gaseous TaF3(OH), name: trifluoro(hydroxo)tantalum | binary-encounter-Bethe (BEB) theory on Hartree-Fock orbitals with an ωB97M-V threshold (remark: not checked against measurements; Hartree-Fock's electronic state may differ from DFT's) | total ionisation cross section σ_ion for 70 eV electrons: 7.55 Å² | total ionisation cross section σ_ion for 100 eV electrons: 8.08 Å² | total ionisation cross section σ_ion for 200 eV electrons: 7.38 Å² | total ionisation cross section σ_ion for 500 eV electrons: 4.85 Å² | total ionisation cross section σ_ion for 1000 eV electrons: 3.09 Å²
gaseous Ir(OAc)3, name: tris(acetato)iridium | binary-encounter-Bethe (BEB) theory on Hartree-Fock orbitals with an ωB97M-V threshold (remark: not checked against measurements; Hartree-Fock's electronic state may differ from DFT's) | total ionisation cross section σ_ion for 70 eV electrons: 24.8 Å² | total ionisation cross section σ_ion for 100 eV electrons: 25.3 Å² | total ionisation cross section σ_ion for 200 eV electrons: 21.5 Å² | total ionisation cross section σ_ion for 500 eV electrons: 13.3 Å² | total ionisation cross section σ_ion for 1000 eV electrons: 8.26 Å²
gaseous AuMe3, name: trimethylgold | binary-encounter-Bethe (BEB) theory on Hartree-Fock orbitals with an ωB97M-V threshold (remark: not checked against measurements; Hartree-Fock's electronic state may differ from DFT's) | total ionisation cross section σ_ion for 70 eV electrons: 14.7 Å² | total ionisation cross section σ_ion for 100 eV electrons: 14.4 Å² | total ionisation cross section σ_ion for 200 eV electrons: 11.6 Å² | total ionisation cross section σ_ion for 500 eV electrons: 6.87 Å² | total ionisation cross section σ_ion for 1000 eV electrons: 4.19 Å²
gaseous Nb(OEt)5, name: pentaethoxoniobium | binary-encounter-Bethe (BEB) theory on Hartree-Fock orbitals with an ωB97M-V threshold (remark: not checked against measurements; Hartree-Fock's electronic state may differ from DFT's) | total ionisation cross section σ_ion for 70 eV electrons: 37.7 Å² | total ionisation cross section σ_ion for 100 eV electrons: 37.7 Å² | total ionisation cross section σ_ion for 200 eV electrons: 30.9 Å² | total ionisation cross section σ_ion for 500 eV electrons: 18.6 Å² | total ionisation cross section σ_ion for 1000 eV electrons: 11.4 Å²
gaseous CHFBrI, name: bromofluoroiodomethane | binary-encounter-Bethe (BEB) theory on Hartree-Fock orbitals with an ωB97M-V threshold (remark: not checked against measurements) | total ionisation cross section σ_ion for 70 eV electrons: 11.4 Å² | total ionisation cross section σ_ion for 100 eV electrons: 10.9 Å² | total ionisation cross section σ_ion for 200 eV electrons: 8.48 Å² | total ionisation cross section σ_ion for 500 eV electrons: 4.91 Å² | total ionisation cross section σ_ion for 1000 eV electrons: 2.96 Å²
gaseous TiCl3(SMe), name: trichloro(methanethiolato)titanium | binary-encounter-Bethe (BEB) theory on Hartree-Fock orbitals with an ωB97M-V threshold (remark: not checked against measurements; Hartree-Fock's electronic state may differ from DFT's) | total ionisation cross section σ_ion for 70 eV electrons: 17.8 Å² | total ionisation cross section σ_ion for 100 eV electrons: 17.2 Å² | total ionisation cross section σ_ion for 200 eV electrons: 13.5 Å² | total ionisation cross section σ_ion for 500 eV electrons: 7.83 Å² | total ionisation cross section σ_ion for 1000 eV electrons: 4.73 Å²
gaseous InClI2, name: chlorodiiodoindium | binary-encounter-Bethe (BEB) theory on Hartree-Fock orbitals with an ωB97M-V threshold (remark: not checked against measurements) | total ionisation cross section σ_ion for 70 eV electrons: 16.3 Å² | total ionisation cross section σ_ion for 100 eV electrons: 15.2 Å² | total ionisation cross section σ_ion for 200 eV electrons: 11.6 Å² | total ionisation cross section σ_ion for 500 eV electrons: 6.64 Å² | total ionisation cross section σ_ion for 1000 eV electrons: 4.01 Å²
gaseous YCl2(NHMe), name: dichloro(methylamido)yttrium | binary-encounter-Bethe (BEB) theory on Hartree-Fock orbitals with an ωB97M-V threshold (remark: not checked against measurements; Hartree-Fock's electronic state may differ from DFT's) | total ionisation cross section σ_ion for 70 eV electrons: 15.5 Å² | total ionisation cross section σ_ion for 100 eV electrons: 15.0 Å² | total ionisation cross section σ_ion for 200 eV electrons: 11.8 Å² | total ionisation cross section σ_ion for 500 eV electrons: 6.84 Å² | total ionisation cross section σ_ion for 1000 eV electrons: 4.12 Å²